formula  symmetry  functional  result  experimental value
CdCN2  R-3m  HSE03  onset of strong absorption (10 per μm) 5.001 eV; reflectance at 589 nm 12.02 %; refractive index at 589 nm 2.062; extinction coefficient at 589 nm 0.000; refractive index at 193 nm 2.048; extinction coefficient at 193 nm 0.913  -
LaRuGe  P4/nmm  r2SCAN meta-GGA  volume 22.2 Å³ per atom  -
AgGaS2  P-4m2  r2SCAN meta-GGA  formation energy -0.62 eV per atom  AgGaS2 (I-42d): formation enthalpy = -302.8 kJ/mol, or -0.7846 eV/atom (298 K, EMF)
Sc2RuCu  Fm-3m  r2SCAN meta-GGA  density of states within about 0.4 eV of the Fermi level 0.513 states/eV per atom  -